Within SevenNet-l3i5 (machine-learned potential), SrHfAu$_2$ (space group P4/mmm) is found to have an elastic stiffness c44 of 26.01 GPa, a Voigt-Reuss-Hill Poisson ratio ν$_{VRH}$ of 0.376, an isotropic aggregate V$_P$ of 3.109 km s⁻¹, a v$_t$ (polycrystal) of 1.384 km s⁻¹ and an elastic-constant Debye temperature T$_D$ of 163.1 K.